| crystal | symmetry | system | theory | remark | energy of formation [eV/atom] | experimental value |
|---|---|---|---|---|---|---|
| BaIn3Bi | I4mm, No. 107 | - | HSE | doubtful: it includes the strain energy of another functional's geometry | -0.38 | - |
| Ni3Sn | Pmmn, No. 59 | - | rMS-RPBEl | doubtful: it includes the strain energy of another functional's geometry | -0.19 | Ni3Sn (MgCd3 type, P63/mmc): formation enthalpy = -24.6 kcal/mol (298 K) |
| Sc4TeS | Imma, No. 74 | - | GGA-PBEsol | - | -0.92 | - |
| BiSbOS2 | P4/nmm | - | MACE-MPA-0+D3(BJ) (machine-learned potential) | - | -0.82 | - |
| Ru6NiCu2Al5 | P4mm, No. 99 | - | LAK | doubtful: it includes the strain energy of another functional's geometry | -0.37 | - |
| Ca2BN2F | Pnma, No. 62 | - | OFR2 | doubtful: it includes the strain energy of another functional's geometry | -1.97 | - |
| Ag4Al2Ga | Pm | - | HSE | - | -0.02 | - |
| La4AgZn2Al | R-3m, No. 166 | - | HSE | doubtful: it includes the strain energy of another functional's geometry | -0.34 | - |
| TaSiTe | P4/nmm, No. 129 | freestanding sheet, 1 ML | rVV10 | - | -0.21 | - |
| HfTaNb2S8 | C2/m, No. 12 | - | HSE06+D3(BJ) | doubtful: it includes the strain energy of another functional's geometry | -1.36 | - |
| MgBeSe2 | Cm, No. 8 | - | OFR2 | doubtful: it includes the strain energy of another functional's geometry | -1.04 | - |
| AsPTe3 | C2/m, No. 12 | - | r2SCAN+D3(BJ) | - | 0.11 | - |
| Sr3NiAu | C2/m, No. 12 | - | r2SCAN+rVV10 | - | -0.28 | - |
| Fe4Rh5Cu | P4/mmm | - | r²SCAN | - | -0.21 | - |
| half-Heusler ZrNiGe | F-43m, No. 216 | - | r2SCAN+rVV10 | - | -0.87 | - |
| CoCrP2 | P21/m, No. 11 | - | r2SCAN+rVV10 | - | -0.50 | - |
| cubic titanium(IV) sulfide | Fd-3m, No. 227 | - | r2SCAN+D3(BJ) | - | -1.58 | TiS2 (hexagonal, P-3m1): formation enthalpy = -407.1 kJ/mol (298 K) |
| AgAu3In4Sn4 | P-43m, No. 215 | - | GGA-PBEsol | - | -0.17 | - |
| Au6In3Sb2 | P21/c, No. 14 | - | GGA-PBEsol | - | -0.08 | - |
| CaPdBN | P4/nmm | - | r2SCAN+SOC | doubtful: it includes the strain energy of another functional's geometry | -1.04 | - |
| La4AlSbSeS | P-1, No. 2 | - | GGA-PBEsol | - | -1.35 | - |
| Ga2V2O7 | C2/m, No. 12 | - | GGA-PBEsol | - | -2.14 | - |
| Zr2Au2In | P42/mnm, No. 136 | - | SOGGA11 | - | -0.66 | - |
| SnNi2SeS2 | C2/m, No. 12 | - | DFT-LDA | doubtful: it includes the strain energy of another functional's geometry | -0.47 | - |